DFT results

formula  space group  case  method  remark  result
H elimination from adsorbed cyclo[C(CH₂CH₃)(SiH₃)CHCHCHCH] to adsorbed cyclo[C(CH₂CH₃)(SiH₂)CHCHCHCH] plus adsorbed H on the Si-terminated CoSi₂(111) surface  -  -  harmonic transition-state theory on optB88-vdW//rev-vdW-DF2  the same calculation in rev-vdW-DF2 missed its lab check on barriers  log10 of the forward rate constant in s⁻¹ at 200 °C 3.6; log10 of the forward rate constant in s⁻¹ at 300 °C 4.6; log10 of the forward rate constant in s⁻¹ at 400 °C 5.4; 300 °C reverse rate constant per site at unit coverages, log10(k/s⁻¹) -0.2; reactive sticking coefficient at 300 °C (log10) -6.7
Si0.5Ge0.5(100)-(2×1), with one H on each dimer atom  -  etch step (*Ge)(*GeH)(*Si)SiF + HF(g) + H2O(g) → (*GeH)(*Si)SiF2 + *GeH + H2O(g) (HF breaking the Si-Ge back bond, with H2O as the proton's relay), at the Si that starts bonded to F at 1.61, Si at 2.36, Ge at 2.39 and Ge at 2.46 Å, whose 2.39 Å bond breaks, 1.22 nm² cell  HSE06-D3(BJ)//r2SCAN+rVV10 with a ωB97M-V cluster correction  r2SCAN+rVV10 missed its lab check on barriers; a higher saddle may lie on the way; one random arrangement of the alloy; the saddle covers only a later part of the step  ΔE‡ relative to the adsorbed reactants 1.23 eV; E(TS) − E(separated reactants) 0.43 eV
amorphous SiO2 with 4.1 OH per nm²  -  reaction O-H* + SiH3(nBu) → O-SiH2(nBu)* + H2 (SiH3(nBu) = butylsilane), 1.45 nm² cell, gas at 10 Pa  transition-state theory on optB88-vdW//r2SCAN+rVV10  r2SCAN+rVV10 missed its lab check on sticking probabilities; one patch of a glass that a learned potential made; the slab has a lower form  base-10 logarithm of the per-site net rate in s⁻¹ at 150 °C, assuming no competing reactions -8.1; base-10 logarithm of the per-site net rate in s⁻¹ at 250 °C, assuming no competing reactions -7.0; base-10 logarithm of the per-site net rate in s⁻¹ at 350 °C, assuming no competing reactions -6.1; base-10 logarithm of the per-site net rate in s⁻¹ at 450 °C, assuming no competing reactions -5.5
2D MoS₂ (one monolayer thick) after uptake of 2.9 Cl atoms per nm²  -  reaction 1/2 Cl2(g) → Cl(surface), 1.40 nm² cell  HSE06//r2SCAN+rVV10  not checked against measurements; a rebuilt layer, which a real surface needn't reach; this coverage is unstable against its neighbours, or a lower structure was missed  avg. reaction energy, zero to current coverage 0.80 eV
neon–gold neutral-atom pair in isolation  -  lowest electronic state found, the interaction energy over the bare nuclei's repulsion  scalar-relativistic r2SCAN  not checked against measurements  ratio of the interatomic potential to the unscreened nuclear Coulomb repulsion at 1.2 Å 0.00396; ratio of the interatomic potential to the unscreened nuclear Coulomb repulsion at 1.3 Å 0.00270; ratio of the interatomic potential to the unscreened nuclear Coulomb repulsion at 1.4 Å 0.00184; ratio of the interatomic potential to the unscreened nuclear Coulomb repulsion at 1.5 Å 0.00125; ratio of the interatomic potential to the unscreened nuclear Coulomb repulsion at 1.6 Å 0.000856; ratio of the interatomic potential to the unscreened nuclear Coulomb repulsion at 1.8 Å 0.000412
gas-phase dissociative electron attachment e⁻ + La(vinyl)Cl2 → La(vinyl)Cl + Cl⁻  -  -  B2GP-PLYP-D3(BJ)//ωB97X-D3(BJ)  not checked against measurements  0 K thermochemical threshold energy 1.84 eV
polar orthorhombic ZrO₂  -  N at an interstitial site (Nᵢ)  DD-RSH-CAM  a lower state may be missing; this method missed its lab check  (−/3−) level relative to the valence band maximum 4.18 eV; (−/3−) level's depth below the conduction band minimum 2.29 eV
amorphous HfO₂ with 6.7 OH/nm²  -  methoxo(methyl)bis(methylcyclopentadienyl)hafnium adsorbed on a full inhibitor layer of trimethoxy(propyl)silane (bound by Si(nPr)(OMe)3 + H* → SiC5H13O2* + CH4O; 2.5 per nm²), less one molecule per cell,, 1.19 nm² cell  HSE06-D3(BJ)//r2SCAN+rVV10  not checked against measurements; one patch of a glass that a learned potential made  ΔE_ads for the molecularly adsorbed state (negative = stable) -1.21 eV
gas-phase dissociative electron attachment e⁻ + SnCl3(OtBu) → SnCl3⁻ + OtBu  -  -  B2GP-PLYP-D3(BJ)//ωB97X-D3(BJ)  not checked against measurements  0 K thermochemical threshold energy -0.86 eV
the aqueous cleavage of the Si-O bond of Si(OH)F2-OH by acid hydrolysis with H3O⁺  -  3 further explicit waters, etchant at 1 mol/L, associative path  ωB97M-V/SMD//B3LYP-D4  this method missed its lab check; probably too high, as the hydronium must stay beside the bond  ΔG(separated reactants → product complex) at 25 °C 30.4 kJ/mol
wurtzite ZnO alloyed with Mg at 33.3% of the cation sites  -  (0001) film at +3% biaxial strain, one quasi-random Zn32Mg16O48 cell  LDA  not checked against measurements  static dielectric tensor component ε11 = ε22 at constant strain (3 ∥ c) 7.97; c-axis static dielectric constant, strain-clamped 9.81
the reaction Mo((CH3)3CN)2(N(CH3)2)2(g) + 12 H2O(g) → Mo(s) + 12 CO(g) + 27 H2(g) + 2 N2(g)  -  -  RPBE//rev-vdW-DF2  this method missed its lab check, putting depositions too far uphill  electronic energy of reaction 22.85 eV; ΔG at 200 °C with each gas at 1 bar -0.36 eV; ΔG at 300 °C with each gas at 1 bar -3.98 eV; ΔG at 400 °C with each gas at 1 bar -7.64 eV
gas-phase dissociative ionization e⁻ + (SiMeCl2)2 → CH3SiClSiCl2CH3⁺ (rearranged) + Cl + 2 e⁻  -  parent molecule: 1,1,2,2-tetrachloro-1,2-dimethyldisilane  CCSD(T)//ωB97X-D3(BJ)  not checked against measurements  0 K thermochemical threshold energy 11.55 eV
adsorbed CH₃NCCH₂ on Al-terminated RuAl(100)  -  -  detailed balance with unit sticking on rev-vdW-DF2  this method missed its lab check on binding energies  desorption rate constant at 200 °C, log10(k/s⁻¹) -7.0; desorption rate constant at 300 °C, log10(k/s⁻¹) -2.5; desorption rate constant at 400 °C, log10(k/s⁻¹) 0.6
TiSi2  Fddd  free-standing 1.07 nm thick (001) film, with a the shortest axis and c the longest, 5 atomic layers, 300 K, current along [100]  RPBE on rescaled r2SCAN geometries  not checked against measurements; functionals differ widely on its moments  ballistic Landauer conductance per width 6.44 G₀/nm; conductance per unit cross-section in the ballistic limit 0.464 ×10¹⁵ S/m²; ballistic G/A as a fraction of the bulk value 0.701; relative conductivity σ/σ_bulk (constant-τ approximation, same τ for both) 0.450
gaseous IrCp(CO)(NCMe)  -  name: (acetonitrile)(carbonyl)(cyclopentadienyl)iridium  ωB97X-D3(BJ)  -  Ir Hirshfeld charge 0.01 e; cyclopentadienyl Hirshfeld charge q(Cp) -0.05 e; total Hirshfeld charge of the carbon monoxide ligand -0.13 e; Hirshfeld charge on the acetonitrile ligand 0.17 e
bare TiN(100) surface  -  Hf atom (in C9H17HfN2; bonded to 2 N and 5 C, and to N of the surface) of the adsorbed product of the step HfCp(NMe2)3 → Hf(C5H5)(NMe2)2* + NMe2*, coverage 0.86 per nm²  r2SCAN ΔSCF on r2SCAN+rVV10 geometries  not checked against measurements; the program warned about the relaxation's electronic state; the product may have lower forms; less sure for a transition metal in a compound  core-level Hf 4f7/2 binding-energy shift (relative to Hf bonded to 3 N and 5 C in gaseous HfCp(NMe2)3, after adding the adsorbate-free surface's work function) -2.13 eV; initial-state part of the Hf 4f7/2 shift (relative to Hf bonded to 3 N and 5 C in gaseous HfCp(NMe2)3, after adding the adsorbate-free surface's work function) 0.68 eV; final-state (screening) part of the Hf 4f7/2 shift (relative to Hf bonded to 3 N and 5 C in gaseous HfCp(NMe2)3, after adding the adsorbate-free surface's work function) -2.81 eV
gas-phase dissociative electron attachment e⁻ + WF5(NHtBu) → WF4(NHtBu) + F⁻  -  -  B2GP-PLYP-D3(BJ)//ωB97X-D3(BJ)  not checked against measurements  0 K thermochemical threshold energy 1.06 eV
periodic bulk crystal of HfF₄  C2/c  etch reaction HfF4(s) + THF(g) → HfF4(THF)(g)  ωB97M-V//r2SCAN+rVV10  only r2SCAN+rVV10 has a lab check's verdict  overall reaction energy, normalized per atom removed 1.68 eV
gas-phase reaction TiBr₄ + HCl → TiBr₃Cl + HBr  -  -  transition-state theory with Eckart tunneling on r2SCAN-D4//ωB97X-D3(BJ)  the same calculation in ωB97M-V missed its lab check on rates  log10(k∞/cm³ molecule⁻¹ s⁻¹) at 100 °C -18.3; log10(k∞/cm³ molecule⁻¹ s⁻¹) at 200 °C -16.9; log10(k∞/cm³ molecule⁻¹ s⁻¹) at 300 °C -16.0; log10(k∞/cm³ molecule⁻¹ s⁻¹) at 400 °C -15.3
amorphous In-Zn-O with In:Zn = 1:1  -  In atom (neighbours O at 2.07, 2.08, 2.12, 2.18 and 2.30 Å; nearest metal Zn at 3.04 Å), defect-free, quenched sample 4  HSE06 ΔSCF on r2SCAN geometries  not checked against measurements; a learned potential made the glass  ΔBE(In 3d) relative to the In mean in the defect-free film 0.02 eV
an adatom of P on free-standing monolayer phosphorene  -  -  r2SCAN+rVV10  -  stable defect charge q (EF = midgap) 0.00 e
amorphous mixed oxide of indium, gallium and zinc in the atomic proportions 2:1:1  -  O atom (bonded to 1 In and 2 Ga at 1.85 to 2.14 Å), defect-free, quenched sample 6  LAK on r2SCAN geometries  such values missed their lab check; a learned potential made the glass  ¹⁷O NMR quadrupolar coupling parameter C_Q 4.61 MHz
dication [Fe(NH₃)₂(OH)(H₂O)₃]²⁺ in water  -  octahedral, sextet  B3LYP-D4/C-PCM with no outer waters  -  highest harmonic frequency 3822 cm^-1